DFT results

Calculations on CaRh2O4 [Pnma, no. 62] with r2SCAN shifted to the HSE06 gap yield a threshold energy for direct absorption of 1 per micrometer of 3.10 eV, a calculated E_onset − E_g of 0.35 eV, a threshold energy for direct absorption of 10 per micrometer of 3.28 eV, an α_dir(589 nm) of 0.00 per μm and an ideal solar conversion efficiency of a 0.5 micron thick PV cell without phonon-assisted absorption of 4.1 %.
With r2SCAN+rVV10 shifted to the HSE06 gap, we obtain for AlIrCl6 [C2, no. 5] a threshold energy for direct absorption of 1 per micrometer of 3.91 eV, a calculated E_onset − E_g of 0.16 eV, a threshold energy for direct absorption of 10 per micrometer of 4.03 eV, an α_dir(589 nm) of 0.00 per μm and an ideal solar conversion efficiency of a 0.5 micron thick PV cell without phonon-assisted absorption of 0.1 %.